Computed values

With N12, we obtain for substitutional silicon on the phosphorus site (Si_P) in a sheet of GeP (sublattice concentration 1/24) (remark: doubtful: a missing or small moment may come from starting with too little spin, or none) an electron work function of 5.16 eV.